Task: estimate the hybrid DFT (HSE06) result for a (010) slab of strontium tin telluride (SrSn₅Te₆) (space group C2/m) (film thickness 20.2 Å) (remark: doubtful: it includes the strain energy of another functional's geometry).
Answer: surface energy γ 0.30 J/m^2

Task: estimate the DFT (r2SCAN) result for a (110) slab of intermetallic AgCuSn (space group F-43m) (film thickness 8.6 Å).
Answer: surface energy γ 0.85 J/m^2

Task: estimate the DFT-PBEsol result for a (010) slab of manganese aluminum boride (MnAlB) (space group C2/m) (film thickness 4.4 Å).
Answer: surface energy γ 2.67 J/m^2

Task: estimate the sX-LDA result for the (11-20) surface of Cd4ZnS4Se (space group R3m) (8.2 Å film) (remark: doubtful: it includes the strain energy of another functional's geometry).
Answer: surface energy γ 0.51 J/m^2